- Fr2I6KLa [Fm-3m, No. 225]: DFT-PBEsol (remark: without LO-TO splitting) top zone-centre optical mode 150 cm⁻¹